Calculations on trigonal Pt4Ag2Se3S3 (P3m1) with WC (remark: doubtful: it includes the strain energy of another functional's geometry) yield a ΔE_mix vs. P-3m1 Pt2AgSe3 and P-3m1 Pt2AgS3 of 7.308 meV per atom.